underdense amorphous InGaZnO₄ of density 5.53 g/cm³, Zn atom (bonded to 4 O; 3.15 Å from the defect) at an O vacancy (charge 0; the missing O was bonded to 1 In, 1 Ga and 1 Zn; nearest metals Ga at 1.6 Å, In at 1.8 Å, Zn at 1.9 Å, Zn at 3.1 Å and Zn at 3.1 Å)
functional: LAK on r2SCAN geometries
remark: such values missed their lab check; a learned potential made the glass; includes a lasting rearrangement of the glass
C_Q(⁶⁷Zn): 23.8 MHz